Calculated properties

tungsten mononitride (space group Fm-3m, No. 225) by PET-OMAD-S (machine-learned potential) → energy relative to the WC type structure 400.4 meV/atom